DFT results

K$_2$HfCl$_4$Br$_2$ (space group I4/m); PBEsol; static dielectric constant ε$_0$: 7.7
FrTl$_2$NbS$_4$ (space group I$\bar{4}$2m); r2SCAN+D3(BJ)-ATM; static dielectric constant ε$_0$: 14.6
dolomite-type SrMgC$_2$O$_6$; r2SCAN+D4; static dielectric constant ε$_0$: 8.8
YCuOSe (space group P4/nmm), pressure: 7.5 GPa; PBEsol; static dielectric constant ε$_0$: 16.2
BaSn$_2$S$_3$ (space group C2/c); PBEsol; static dielectric constant ε$_0$: 13.4
Ga$_2$SSe$_2$ (space group I4$_1$md); PBEsol; static dielectric constant ε$_0$: 8.5
BiSb3Nb4O16 (space group P1); r²SCAN; static dielectric constant ε$_0$: 29.4
ordered CaAs$_{0.25}$P$_{2.75}$ (space group P1), (100)-plane biaxial strain: +2%; r²SCAN; static dielectric constant ε$_0$: 18.2
SrPb2Se3 (space group P-3m1); PBEsol (remark: doubtful); static dielectric constant ε$_0$: 44.0
K$_4$H$_2$SeSI$_2$ (space group Pm); PBEsol; static dielectric constant ε$_0$: 6.4
NiAs-type barium monoxide, +1.2% uniaxial deformation along [1$\bar{1}$00]; r²SCAN; static dielectric constant ε$_0$: 23.8; vs measured: unstrained BaO (Fm-3m): static permittivity = 34 (298 K)
ordered ZnS$_{0.4}$Te$_{0.6}$ (space group Imm2); PBEsol (remark: doubtful); static dielectric constant ε$_0$: 11.2
SrNiF6 (space group R-3), on the lattice of CaNiF6; PBEsol+U; static dielectric constant ε$_0$: 6.9
CsAcSeS (space group P2/m); r2SCAN+D3(BJ)-ATM; static dielectric constant ε$_0$: 11.2
ZnInGaSeS$_2$Te (space group P1); r²SCAN; static dielectric constant ε$_0$: 10.0
NaMgAsO$_4$ (space group I$\bar{4}$), pressure: 20 GPa; r²SCAN; static dielectric constant ε$_0$: 5.2
MgCdZn2Te4 (space group P-42m); r²SCAN; static dielectric constant ε$_0$: 9.8
Ba$_2$Nb$_2$O$_7$ (space group C2/m), -1.5% uniaxial deformation along [010]; PBEsol; static dielectric constant ε$_0$: 8.5
SrCa2SSe2 (space group Immm), -1.2% biaxial strain in the (001) plane; r²SCAN; static dielectric constant ε$_0$: 10.9
KNa$_2$SbS$_2$Se$_2$ (space group Fmm2); PBEsol; static dielectric constant ε$_0$: 10.0
Sr$_3$STe$_2$ (space group C2/m); r²SCAN; static dielectric constant ε$_0$: 11.0
RbC (space group P$\bar{6}$2m); PBEsol; static dielectric constant ε$_0$: 8.9
hexagonal zinc telluride (space group P6$_3$mc), (10$\bar{1}$0)-plane biaxial strain: +2.4%; r²SCAN; static dielectric constant ε$_0$: 10.7; vs measured: unstrained ZnTe (cubic, F-43m): static permittivity = 10.4 (300 K)
Rb2LiZrOF5 (space group I4mm); r²SCAN; static dielectric constant ε$_0$: 8.4
Rb$_2$HfBr$_4$I$_2$ (space group C2/m); r²SCAN; static dielectric constant ε$_0$: 7.2
γ-TaNO, (100)-plane biaxial strain: +1.2%; PBEsol; static dielectric constant ε$_0$: 39.9
ordered MgSe$_{0.4}$S$_{0.2}$Te$_{0.4}$ (space group Cm); r²SCAN; static dielectric constant ε$_0$: 7.1
NaCuC2 (space group P4/mmm), -2% biaxial strain in the (110) plane; PBEsol (remark: doubtful); static dielectric constant ε$_0$: 7.2
Cu$_3$VS$_3$Te (space group R3m); LDA+U; static dielectric constant ε$_0$: 8.3
ordered MgSiP$_{0.5}$Sb$_{1.5}$ (space group C2); r²SCAN (remark: doubtful); static dielectric constant ε$_0$: 12.3
Rb$_2$ZrBr$_6$ (space group Fm$\bar{3}$m); r2SCAN+D3(BJ); static dielectric constant ε$_0$: 7.9
CsHF (space group C2/m), -1.5% uniaxial deformation along [100]; r²SCAN; static dielectric constant ε$_0$: 5.5